Simulation summary

Formula, Space group, Case, Functional, Shear modulus [GPa], Young's modulus [GPa]
Ti2SiC MAX phase, -, -, r²SCAN, 128, 308
Hf3O, No. 162, -, GGA-PBEsol, 91, 230
K2MgGeO4, No. 29, -, r²SCAN, 29, 75
Pa3Tc2RhSn3, No. 189, -, r²SCAN, 50, 135
ordered Mg0.5Cd0.5, No. 187, no spin, r²SCAN, 20.5, 53.9
SiPF7, No. 198, -, r²SCAN, 3, 8
YSnS2, No. 166, -, r2SCAN+rVV10, 17, 45
LaCu4P3, No. 129, -, r²SCAN, 59, 151